{"compound": "TiTaVMoSi₈", "space_group": "Pmm2", "method": "DFT (PBE)", "remark": "doubtful: the cell and its end members may not have kept one structure", "energy of mixing from TiTa2MoSi8 and TiV2MoSi8 in the Pmm2 structure [meV/atom]": 2.106}